DFT results

Within r2SCAN+rVV10, the reaction OH* + phenol → OPh* + H2O (surface group's replacement) on α-cristobalite SiO2(101) with 4.9 single silanols per nm² (1.63 nm² cell) is found to have a Hirshfeld net atomic charge of the reacting hydrogen in the activated complex of 0.13 e, a highest occupied level of the slab relative to the vacuum level after the reaction and removal of any gaseous product of -6.24 eV, a post-reaction slab LUMO (vs. vacuum, any volatile product removed) of -1.43 eV and an outward dipole moment change Δμ per cell after the reaction step, relative to the surface before it, excluding any gas-phase product of 0.21 e Å.